DFT results

[r2SCAN+rVV10 on rescaled rev-vdW-DF2 geometries] P in place of one Mo atom 4.0 Å below the stepped Mo(321) surface (remark: the same calculation in rev-vdW-DF2 missed its lab check on pure metals): formation energy of substitutional P at the Mo site relative to PH3(g) − 3/2 H2(g) and Mo(s) = 0.09 eV
[BEEF-vdW on rescaled rev-vdW-DF2 geometries] substitutional Ni at a top-layer Si site of the Si-terminated tetragonal MoSi2(112) surface, optimized geometry has Ni off its nominal site (remark: the same calculation in rev-vdW-DF2 missed its lab check on pure metals): ΔE_subst with ferromagnetic Ni(s) as source and Si(s) as sink = 0.68 eV, energy of segregation from the corresponding site 4.4 Å deep to this site (negative if favorable) = -1.08 eV
[BEEF-vdW on rescaled rev-vdW-DF2 geometries] Zn in place of one Rh atom 5.2 Å below the Rh(110) surface (remark: the same calculation in rev-vdW-DF2 missed its lab check on pure metals): E_f(Zn_Rh) with respect to solid Zn and Rh = -0.57 eV
[rev-vdW-DF2] Al/Ni-terminated NiAl(110) with one Al atom 2.1 Å below the surface replaced by W (remark: this method missed its lab check on pure metals): E_f(W_Al) with respect to solid W and Al = 1.98 eV, energy of segregation from the corresponding site 4.2 Å deep to this site (negative if favorable) = -0.40 eV